Simulation summary

| crystal | system | theory | remark | BE(Zr 3d5/2) relative to E_vac of the surface prior to adsorption (single-line experimental calibration) [eV] |
|---|---|---|---|---|
| monoclinic ZrO₂(1̄11) hydroxylated to 4.5 bridged OH groups/nm² | surface Zr atom (bonded to 8 O; 1.9 Å below the adsorbate-free surface's top heavy atom) beside intact adsorbed CF3COOH, adsorbed at a surface density of 0.75 × 10¹⁴ per cm² | PBEsol ΔSCF on r2SCAN+rVV10 geometries | its lab check passed, but had no case like this; its calibration, in a metal, may not carry over; at best metastable, as a reacted form is lower; a bond of the surface opens; less sure for a transition metal in a compound | 185.98 |